Crystal & Symmetry & Theory & Remark & Maximum zone-center phonon frequency (no LO-TO splitting) [1/cm] \\
\hline
Ga3In2N4Sb & Cm & MACE-MPA-0 (machine-learned potential) & without LO-TO splitting & 526 \\
CdAlAsTe & R3m & SevenNet-l3i5 (machine-learned potential) & without LO-TO splitting & 281 \\